{"compound": "PtIr3Ge2", "space_group": "P-6m2", "method": "r2SCAN+rVV10", "density of states within about 0.2 eV of the Fermi level [states/eV per atom]": 0.382}
{"compound": "CuNV₃", "space_group": "Pm-3m", "system": "lattice parameters set to Co₃CuN values", "method": "HSE06", "density of states within about 0.2 eV of the Fermi level [states/eV per atom]": 0.563, "shear modulus (Hill average) [GPa]": 91.65, "Young's modulus (Hill average) [GPa]": 252.1, "elastic constant C11 [GPa]": 477.6, "elastic constant C12 [GPa]": 266.2, "elastic constant C44 [GPa]": 83.31}
{"compound": "AuIn₂Ti₃", "space_group": "P4/mmm", "method": "WC", "density of states within about 0.2 eV of the Fermi level [states/eV per atom]": 0.940}
{"compound": "GaNiRhZn", "space_group": "F-43m", "system": "(110) plane strained biaxially by +1.2%", "method": "OFR2", "density of states within about 0.2 eV of the Fermi level [states/eV per atom]": 0.502, "mean Fermi velocity [10⁵ m/s]": 4.535, "energy relative to the unstrained cell [meV/atom]": 2.203, "mean in-plane stress, positive in tension [GPa]": 2.962}
{"compound": "YPt2Sn", "space_group": "P63/mmc", "system": "+3% uniaxial strain along [1-100]", "method": "r2SCAN", "density of states within about 0.2 eV of the Fermi level [states/eV per atom]": 0.428, "energy relative to the unstrained cell [meV/atom]": 8.087, "uniaxial stress, positive in tension [GPa]": 4.126}
{"compound": "TiMo3", "space_group": "Fm-3m", "system": "+3% biaxial strain in the (111) plane", "method": "vdW-DF", "density of states within about 0.2 eV of the Fermi level [states/eV per atom]": 0.822, "mean Fermi velocity [10⁵ m/s]": 5.407}
{"compound": "K2TaAlO6", "space_group": "Fm-3m", "system": "-4.5% uniaxial strain along [001], other dimensions held", "method": "PBEsol", "density of states within about 0.2 eV of the Fermi level [states/eV per atom]": 0.595, "energy relative to the unstrained cell [meV/atom]": 26.42, "uniaxial stress, positive in tension [GPa]": -17.40}
{"compound": "Co₂MnPd₄Pt", "space_group": "Fmm2", "method": "r2SCAN", "density of states within about 0.2 eV of the Fermi level [states/eV per atom]": 0.645, "spin polarisation near the Fermi level [%]": -59.26, "largest spin moment on one atom [μB]": 4.070}
{"compound": "Ta₇W", "space_group": "R-3m", "method": "MS-B86bl", "density of states within about 0.2 eV of the Fermi level [states/eV per atom]": 1.124}
{"compound": "Ga₂GeP₄Sn", "space_group": "Fmm2", "method": "r2SCAN", "density of states within about 0.2 eV of the Fermi level [states/eV per atom]": 0.242}
{"compound": "InPt₇", "space_group": "Fm-3m", "system": "lattice parameters set to Hg₇In values", "method": "rVV10", "density of states within about 0.2 eV of the Fermi level [states/eV per atom]": 2.537}
{"compound": "Fe4CoPt3", "space_group": "P4/mmm", "system": "on the lattice of Fe4CoNi3", "method": "HSE06", "density of states within about 0.2 eV of the Fermi level [states/eV per atom]": 0.347, "spin polarisation near the Fermi level [%]": -40.67, "largest spin moment on one atom [μB]": 3.318}
{"compound": "Au₂Ni₃Zn₃", "space_group": "P-4m2", "system": "under uniaxial strain of -0.75% in the [001] direction", "method": "WC", "density of states within about 0.2 eV of the Fermi level [states/eV per atom]": 0.397}
{"compound": "CoCuTi", "space_group": "I4mm", "system": "P = 7.5 GPa", "method": "TPSS", "density of states within about 0.2 eV of the Fermi level [states/eV per atom]": 0.739, "mean Fermi velocity [10⁵ m/s]": 2.163, "spin polarisation near the Fermi level [%]": -31.22, "largest spin moment on one atom [μB]": 0.662}
{"compound": "Hg₂Sb₂Zn", "space_group": "P3m1", "method": "PBEsol", "density of states within about 0.2 eV of the Fermi level [states/eV per atom]": 0.395, "shear modulus (Hill average) [GPa]": 11.33, "Young's modulus (Hill average) [GPa]": 31.76, "elastic constant C11 [GPa]": 65.77, "elastic constant C12 [GPa]": 53.21, "elastic constant C13 [GPa]": 41.54}
{"compound": "FeRh4AuGa2", "space_group": "P4/mmm", "method": "LDA", "density of states within about 0.2 eV of the Fermi level [states/eV per atom]": 0.698, "spin polarisation near the Fermi level [%]": -24.79, "largest spin moment on one atom [μB]": 3.113}